DFT results

According to PBEsol, cubic CuAlCr₄S₈ (F4̄3m, cubic) (+0.75% biaxial strain in the (001) plane) (remark: doubtful: the gap is so narrow that the bands may be crossed or inverted) has a theoretical band gap Eg of 0.03 eV.